rhombohedral Bi1 O6 Sc1 Sr2 [No. 148] | CAM-B3LYP | theoretical band gap: 6.69 eV
trigonal Al1 Ru1 Zr1 [No. 157], neutral aluminum vacancy defect (Vac_{Al}), 27-atom cell | r2SCAN meta-GGA | mean outward shift of the defect site's first shell of neighbours: 0.007 Å | largest shift of a host atom: 0.136 Å
tetragonal Cl5 Fr2 Mo1 O1 [No. 107], neutral molybdenum self-interstitial (Mo_{i}), 36-atom cell, from the pure elements | r2SCAN+rVV10 | formation energy: 2.91 eV
orthorhombic Ga1 Sc2 Te1 [No. 63], (110) face, 8.0 Å film | DFT (PBEsol) | work function: 3.20 eV
orthorhombic Cu2 Ni1 O3 [No. 59], (100) face, 5.9 Å film | HSE06 hybrid DFT (remark: not the ground state; doubtful) | ionization potential: 4.98 eV
tetragonal Ga2 Ni2 Sr1 [No. 139], (101) face, 11.5 Å film | r2SCAN+rVV10 | density of states within about 0.2 eV of the Fermi level: 0.526 states/eV per atom
rhombohedral Co4 Cu1 [No. 166], (10-11) face, 8.5 Å film | DFT (PBEsol) | surface energy: 2.79 J/m2
Ti2CGe MAX phase, neutral titanium vacancy defect (Vac_{Ti}), 32-atom cell | r2SCAN meta-GGA | mean outward shift of the defect site's first shell of neighbours: 0.087 Å | largest shift of a host atom: 0.087 Å
RbAlPH [P63mc], (11-20) surface, 9.9 Å film | HLE17 | ionization potential: 4.20 eV
Pd8Cu, (110) film, about 12 Å thick ({100} on the underlying cubic axes) | DFT-LDA | density of states within about 0.2 eV of the Fermi level: 1.659 states/eV per atom
MgCdZn3Te5 [R3m] | vdW-DF2 (remark: doubtful: it includes the strain energy of another functional's geometry) | formation energy: -0.55 eV/atom
tetragonal Al1 Cs2 F5 [No. 123], substitutional silicon on the aluminum site (Si_{Al}), 1 in 4 | MACE-MPA-0 (machine-learned potential) | substitution energy: 2.11 eV
trigonal Ag1 La1 O8 S1 Se1 [No. 156] | HSE06 hybrid DFT (remark: doubtful: the cell and its end members may not have kept one structure) | energy of mixing from LaAgS2O8 and LaAgSe2O8 in the P-3m1 structure: 7.497 meV/atom
tetragonal Mn1 V6 W1 [No. 123] | r2SCAN meta-GGA | lattice constant a: 4.191 Å | lattice constant c: 5.981 Å | density: 8.604 g/cm³ | mean distance to the nearest neighbour: 2.557 Å | mean distance from W to its 8 nearest neighbours: 2.610 Å
monoclinic Hf1 S2 Se2 Zr1 [No. 11], nanosheet, 1 layer | DFT-LDA | ionization potential: 6.03 eV
trigonal Al9 Co1 Mo1 Nb1 [No. 149], substitutional zinc on the aluminum site (Zn_{Al}) (site 3 of 4), 1 in 27 | DFT (PBEsol) | substitution energy: 0.66 eV
tetragonal Co1 Ru3 Si5 W1 [No. 99] | HISS | theoretical band gap: 0.00 eV
WIr2Ga [P4/mmm] | r2SCAN+SOC | theoretical band gap: 0.00 eV
hexagonal Ni1 Sc1 Ti1 [No. 189], substitutional vanadium on the titanium site, 1 in 9 | HSE06 hybrid DFT | spin polarisation near the Fermi level: 4.38 % | net spin moment of the cell: 0.597 μB | largest spin moment on one atom: 1.945 μB
tetragonal P2 S6 Th1 [No. 84], neutral sulfur vacancy defect (Vac_{S}) (2-fold site), 36-atom cell, from the pure elements | r2SCAN+D3(BJ)-ATM | formation energy: 1.44 eV
tetragonal Mn1 Se4 Sn4 Te1 [No. 87] | r2SCAN meta-GGA | hole mass (harmonic mean over directions): 0.296 m_e | largest spin moment on one atom: 4.432 μB | energy of mixing from MnSn4Te5 and MnSn4Se5 in the I4 structure: 9.926 meV/atom
ScVSb [Pnma], (001) surface, 12.6 Å film | HISS | theoretical band gap: 0.00 eV
hexagonal Al1 Ga3 Pd2 Sc3 [No. 174] | MS-PBEl (remark: doubtful: it includes the strain energy of another functional's geometry) | energy of mixing from Sc3Pd2Ga4 and Sc3Pd2Al4 in the P-6 structure: 40.98 meV/atom
rhombohedral Ir3 Mg2 Ta2 [No. 166], neutral iridium vacancy defect (Vac_{Ir}) (11-fold site), 28-atom cell, from the pure elements | SevenNet-0 (machine-learned potential) | formation energy: 2.84 eV
tetragonal Au2 Nb3 [No. 139], substitutional ruthenium on the niobium site (Ru_{Nb}) (next to 2 Au and 12 Nb), 1 in 15 | DFT-LDA | density of states within about 0.4 eV of the Fermi level: 0.662 states/eV per atom
tetragonal Ba1 F1 Ga1 Sb1 [No. 129], (100) face, 7.2 Å film | HSE06 hybrid DFT (remark: doubtful) | density of states within about 0.2 eV of the Fermi level: 0.134 states/eV per atom
orthorhombic Al6 Co5 Ni1 [No. 71] | v2-sregTM (remark: doubtful: the average over energy may be far from the value at the Fermi level itself, and can even change the other way) | density of states within about 0.4 eV of the Fermi level: 0.414 states/eV per atom
pyrite-type GeN2, (001) face, 9.4 Å film | revTPSS | electron affinity: 3.53 eV
tetragonal Ba2 Ga4 Sn1 Zn3 [No. 115], neutral barium self-interstitial (Ba_{i}), 30-atom cell | SOGGA | density of states within about 0.4 eV of the Fermi level: 0.316 states/eV per atom
Ta2NbW3Mo6 [Immm], (001) surface, 13.4 Å film | HSEsol | work function: 4.72 eV
monoclinic Hf2 Se10 Sn3 [No. 12], nanosheet, 1 layer | rVV10 | theoretical band gap: 0.00 eV
Ba1 In1 Pd1 Sn2, film with its surfaces parallel to the (100) planes, about 10 Å thick (on the ordered crystal's own axes) | HSE06 hybrid DFT | work function: 3.61 eV